[ωB97X-D3(BJ)] an intermediate of the gas-phase silylation ZrF4 + SiHCl3 → Zr(SiCl3)F3 + HF, singlet, whose only reacting bonds are the old Zr-F and the new H-F: Zr-F distance (bond that the reaction breaks) = 2.38 Å, Zr-F Mayer bond order (bond that the reaction breaks) = 0.22, H-Si distance (bond that the reaction breaks) = 2.20 Å, H-Si Mayer bond order (bond that the reaction breaks) = 0.18, Zr-Si distance (bond that the reaction forms) = 3.48 Å, Zr-Si Mayer bond order (bond that the reaction forms) = 0.00
[HSE06 on r²SCAN geometries] amorphous In-Ga-Zn oxide (In:Ga:Zn = 3:1:2), Zn atom (bonded to 4 O; 3.88 Å from the defect) at an O vacancy with one H 2.8 Å away (charge -1; as H on metal; the missing O was bonded to 1 In, 1 Ga and 2 Zn; the metals nearest to the vacant site are Ga at 1.5 Å, In at 1.8 Å, Zn at 2.7 Å, Zn at 2.9 Å and Zn at 3.0 Å) (remark: such values missed their lab check; a learned potential made the glass; it may ionize in a larger cell; metals trap two of the electrons, and in HSE06 such forms are almost never as stable as charge +1): quadrupole coupling C_Q of ⁶⁷Zn = 15.5 MHz
[r²SCAN on r²SCAN+rVV10 geometries] aminated monoclinic HfO2(001) with 3.8 × 10¹⁴ cm⁻² bridging NH2 and 3.8 × 10¹⁴ cm⁻² bridging OH, W atom (in F5W; bonded to 5 F, and to N and O of the surface) of reacted WF6 (split into F5H2NW (with NH2 from the slab, on Hf and O) and F (on Hf)), surface concentration Γ = 0.95 nm⁻² (remark: the surface is metastable, as it has a lower form; other products may be lower; less sure, as electrons probably drifted into a level that the hole pulls down): Bader charge of W (with the core hole, counting its charge) = 3.00 e, adsorbate's gain of Bader electrons with the core hole (which overstates the charge transfer) = 0.75
[RPBE//r²SCAN+rVV10] hydroxylated α-cristobalite SiO2(101) (single silanols, 4.9 OH/nm²), reaction O-SiH3* + O → O-SiH2* + OH (hydrogen abstraction by a radical; following O-H* + SiH3(NiPr2) → O-SiH3* + HNiPr2; the grafted Si is bonded to one O of the surface), computational cell spanning 1.63 nm^2 (remark: not checked against measurements; no saddle was found): overall barrier (largest rise from any state to a later one, desorption included) = 0.25 eV